When a sheet of MoTe2 (+6% uniaxial strain along a shortest lattice vector) is calculated with DFT-LDA, the energy relative to the unstrained cell is 19.39 meV/atom and the uniaxial stress, positive in tension is 3.371 N/m.

We ran DFT-LDA on Ag2SiTeO6 [#146] (+2.4% biaxial strain in the (0001) plane) (remark: doubtful) and found that its energy relative to the unstrained cell is 11.60 meV/atom.

When W2CoAl5 [#123] (+1.5% uniaxial strain along [100]) is calculated with MACE-MPA-0 (machine-learned potential), the energy relative to the unstrained cell is -0.107 meV/atom and the uniaxial stress, positive in tension is -0.169 GPa.

We ran non-SCC DFTB (tight binding) on quartz (SiO2) [#154] (+2.4% biaxial strain in the (0001) plane, other dimensions held) and found that its energy relative to the unstrained cell is 3.206 meV/atom and its mean in-plane stress, positive in tension is 1.658 GPa.

We ran rigid-ion Morse (force field) on akimotoite (MgSiO3) (+1% uniaxial strain along [0001]) and found that its energy relative to the unstrained cell is 0.938 meV/atom and its uniaxial stress, positive in tension is 3.239 GPa.

When Mg3Zn5S7Se [#156] (-1% biaxial strain in the (11-20) plane) is calculated with GGA-PBEsol, the energy relative to the unstrained cell is 1.544 meV/atom and the mean in-plane stress, positive in tension is -1.087 GPa.

When Lu2CoRu5B4 [#65] (+2% biaxial strain in the (010) plane, other dimensions held) is calculated with PET-OMAD-S (machine-learned potential), the energy relative to the unstrained cell is 14.90 meV/atom and the mean in-plane stress, positive in tension is 9.212 GPa.

We ran PET-OMAD-S (machine-learned potential) on ordered Ge1.5Si1.5N4 [#146] (-3.6% biaxial strain in the (0001) plane, other dimensions held) and found that its energy relative to the unstrained cell is 49.09 meV/atom and its mean in-plane stress, positive in tension is -22.33 GPa.

We ran GGA-PBEsol on InS [#140] (+1.5% uniaxial strain along [110]) and found that its energy relative to the unstrained cell is 0.523 meV/atom and its uniaxial stress, positive in tension is 0.494 GPa.

When ordered Zr0.5Ti0.5N [#166] (-3.6% biaxial strain in the (0001) plane) is calculated with SevenNet-0 (machine-learned potential), the energy relative to the unstrained cell is 29.94 meV/atom and the mean in-plane stress, positive in tension is -12.96 GPa.

When ordered W0.8Mo0.2 [#12] (+0.8% biaxial strain in the (100) plane) is calculated with EAM (force field), the energy relative to the unstrained cell is 3.374 meV/atom and the mean in-plane stress, positive in tension is 4.216 GPa.

We ran PET-OMat-S (machine-learned potential) on ordered Zr0.25Ti0.75O2 [#21] (+2.4% biaxial strain in the (100) plane) and found that its energy relative to the unstrained cell is 8.480 meV/atom and its mean in-plane stress, positive in tension is 4.508 GPa.

When SiGe [Pm] (-1% biaxial strain in the (001) plane) is calculated with PET-OMAD-S (machine-learned potential), the energy relative to the unstrained cell is 2.339 meV/atom and the mean in-plane stress, positive in tension is -1.793 GPa.

When Sc2GaAlO6 [#8] (-3% uniaxial strain along [010], other dimensions held) is calculated with r²SCAN, the energy relative to the unstrained cell is 10.95 meV/atom and the uniaxial stress, positive in tension is -11.00 GPa.

We ran GFN1-xTB (tight binding) on ZrSi5N8 [#82] (+1.5% biaxial strain in the (001) plane) and found that its energy relative to the unstrained cell is 3.362 meV/atom and its mean in-plane stress, positive in tension is 3.239 GPa.

We ran PBE+D3(BJ) on ordered HgSe0.75S0.25 [#215] (+2.4% biaxial strain in the (001) plane, other dimensions held) and found that its energy relative to the unstrained cell is 9.939 meV/atom and its mean in-plane stress, positive in tension is 2.188 GPa.

We ran GFN1-xTB (tight binding) on ordered In0.5Ga1.5O3 [#8] (+2.4% uniaxial strain along [001], other dimensions held) and found that its energy relative to the unstrained cell is 4.259 meV/atom and its uniaxial stress, positive in tension is 4.702 GPa.

We ran SevenNet-l3i5 (machine-learned potential) on B2 MnPd (+1.5% biaxial strain in the (001) plane, other dimensions held) and found that its energy relative to the unstrained cell is 5.344 meV/atom and its mean in-plane stress, positive in tension is 3.588 GPa.

We ran GGA-PBEsol on CHfSiO6 [#1] (+3% biaxial strain in the (100) plane) and found that its energy relative to the unstrained cell is 14.89 meV/atom and its mean in-plane stress, positive in tension is 6.591 GPa.

We ran rigid-ion Morse (force field) on rhombohedral BaTiO3 [#160] (+0.8% uniaxial strain along [0001]) (remark: doubtful) and found that its energy relative to the unstrained cell is 0.766 meV/atom and its uniaxial stress, positive in tension is 2.416 GPa.

When MnFe3 [#221] (+1.5% biaxial strain in the (001) plane, other dimensions held) is calculated with MEAM (force field), the energy relative to the unstrained cell is 5.460 meV/atom and the mean in-plane stress, positive in tension is 4.709 GPa.

When MgZn3O4 [Pmm2] (+1.5% biaxial strain in the (001) plane) is calculated with SCAN, the energy relative to the unstrained cell is 2.104 meV/atom and the mean in-plane stress, positive in tension is 1.742 GPa.

When LiGeNbO5 [#62] (-1.5% uniaxial strain along [100]) is calculated with GGA-PBE, the energy relative to the unstrained cell is 1.099 meV/atom and the uniaxial stress, positive in tension is -1.691 GPa.

When Rb4Ca3CdCl12 [#229] (+1.5% uniaxial strain along [001], other dimensions held) is calculated with PET-MAD-S 1.6 (machine-learned potential), the energy relative to the unstrained cell is 1.226 meV/atom and the uniaxial stress, positive in tension is 0.827 GPa.